Within DD-PBE0, hydrogen interstitial (H_i) in a-In-Ga-Mg-O with In:Ga:Mg = 1:1:1 (Δμ = 0 relative to ½H2, EF = CBM, sample 2 with 154 atoms) (remark: a learned potential made the glass; not checked against measurements; includes a lasting rearrangement of the glass) is found to have a formation energy of a hydroxyl with two nearby trapped electrons at the most stable site in charge state -1 of -0.61 eV.